{"compound": "Zr2Ta2NbNi", "space_group": "C2/m", "method": "PET-OMat-S (machine-learned potential)", "remark": "without LO-TO splitting", "highest zone-center phonon frequency [cm-1]": 260}
{"compound": "Cd4ZnS5", "space_group": "R3m", "method": "vdW-DF2", "remark": "doubtful: it includes the strain energy of another functional's geometry", "formation energy [eV/atom]": -0.79}
{"compound": "Nb3VAs4Te4", "space_group": "C2", "system": "at 6 GPa", "method": "DFT (r2SCAN)", "net magnetic moment [μB/atom]": 0.18}
{"compound": "Au2In", "space_group": "C2/m", "method": "MACE-MPA-0 (machine-learned potential)", "remark": "without LO-TO splitting", "highest zone-center phonon frequency [cm-1]": 136}
{"compound": "Mn2FePtNi8", "space_group": "Cm", "system": "+0.8% biaxial strain in the (100) plane", "method": "HISS", "net magnetic moment [μB/atom]": 1.44}
{"compound": "Ga4GeSe3", "space_group": "P2/c", "method": "DFT (r2SCAN)", "volume [Å³/atom]": 20.1}
{"compound": "CaPbY4O8", "space_group": "F-43m", "method": "DFT (PBEsol)", "elastic constant C44 [GPa]": 44.40, "Poisson's ratio (Hill average)": 0.351, "longitudinal speed of sound in a polycrystal [km/s]": 5.615, "transverse speed of sound in a polycrystal [km/s]": 2.687, "elastic Debye temperature [K]": 357.2}
{"compound": "Ti6Ga2S", "space_group": "Fm-3m", "method": "DFT (r2SCAN)", "longitudinal speed of sound in a polycrystal [km/s]": 6.125, "transverse speed of sound in a polycrystal [km/s]": 3.180, "elastic Debye temperature [K]": 414.4}
{"compound": "Sc2GeS", "space_group": "P3m1", "method": "MACE-MPA-0 (machine-learned potential)", "formation energy [eV/atom]": -1.26}
{"compound": "C7H5NTe5", "space_group": "P-1", "method": "r2SCAN+D3(BJ)", "density [g/cm³]": 4.006, "mean distance to the nearest neighbour [Å]": 1.473, "lattice constant a [Å]": 6.513, "lattice constant b [Å]": 9.708, "lattice constant c [Å]": 10.59, "mean distance from the Te site to its first shell of neighbours [Å]": 1.919}
{"compound": "Mo2B", "space_group": "P-31m", "method": "SevenNet-l3i5 (machine-learned potential)", "remark": "without LO-TO splitting", "highest zone-center phonon frequency [cm-1]": 721}
{"compound": "zinc-blende MnN", "space_group": "F-43m", "method": "DFT (PBEsol)", "density [g/cm³]": 6.153, "mean distance to the nearest neighbour [Å]": 1.821, "lattice constant a [Å]": 4.206, "mean distance from the Mn site to its 4 nearest neighbours [Å]": 1.821}
{"compound": "Na2MnSnO4", "space_group": "P2/m", "system": "spins ferromagnetic", "method": "DFT (r2SCAN)", "largest spin moment on one atom [μB]": 4.515}
{"compound": "GaBAs2", "space_group": "R3m", "method": "DFT (PBEsol)", "formation energy [eV/atom]": 0.03}
{"compound": "W3Ir", "space_group": "Pm-3n", "method": "MACE-MPA-0 (machine-learned potential)", "remark": "without LO-TO splitting", "highest zone-center phonon frequency [cm-1]": 156}
{"compound": "MgCd3Se2Te2", "space_group": "Cmmm", "method": "MACE-MPA-0 (machine-learned potential)", "volume [Å³/atom]": 26.0}
{"compound": "NbTaGe", "space_group": "P4/nmm", "method": "DFT (PBEsol)", "remark": "without LO-TO splitting", "highest zone-center phonon frequency [cm-1]": 260}
{"compound": "CsRbPdGe2", "space_group": "P-6m2", "method": "DFT (r2SCAN)", "hole mass (harmonic mean over directions) [m_e]": 0.553, "shear modulus (Hill average) [GPa]": 7.22, "Young's modulus (Hill average) [GPa]": 19.08, "Poisson's ratio (Hill average)": 0.322}
{"compound": "MgZnO2", "space_group": "R-3m", "method": "rigid-ion Morse (force field)", "energy relative to the Pmmn structure [meV/atom]": -0.12}
{"compound": "Fe6Cu3PdRu2", "space_group": "P4/mmm", "system": "on the lattice of Fe6Cu3PdNi2", "method": "DFT (PBEsol)", "density of states within about 0.4 eV of the Fermi level [states/eV per atom]": 0.968, "spin polarisation near the Fermi level [%]": -25.20, "largest spin moment on one atom [μB]": 2.707}
{"compound": "Pb5CdSe6", "space_group": "C2/m", "method": "hybrid DFT (HSE06)", "volume [Å³/atom]": 28.3}
{"compound": "AgFeRh4Al2", "space_group": "P4/mmm", "method": "MACE-MPA-0 (machine-learned potential)", "bulk modulus [GPa]": 186}
{"compound": "In3VO7", "space_group": "R3m", "method": "DFT (r2SCAN)", "volume [Å³/atom]": 14.8}
{"compound": "FeCoNi2", "space_group": "I4/mmm", "method": "EAM (force field)", "shear modulus (Hill average) [GPa]": 63.85, "Young's modulus (Hill average) [GPa]": 169.2, "elastic constant C11 [GPa]": 199.9, "elastic constant C12 [GPa]": 141.5, "elastic constant C13 [GPa]": 143.8, "elastic constant C33 [GPa]": 194.2}